At the r2SCAN level, KReO4 (space group I41/a) shows a magnitude of the Re quadrupole coupling constant of 177 MHz, a highest ν_NQR(Re) of 53.0 MHz, an electric field gradient (EFG) Vzz at oxygen nuclei of 2.95 ×10²¹ V/m², an electric field gradient asymmetry η at the oxygen nucleus of 0.18, a magnitude of the O quadrupole coupling constant of 1.83 MHz and a highest ν_NQR(O) of 0.544 MHz.